First-principles data

Crystal & Space group & Functional & Rb-site bond length averaged over the 8 nearest neighbours [Å] \\
\hline
RbFeTe$_2$ & C2/c & DFT (PBE) & 3.844 \\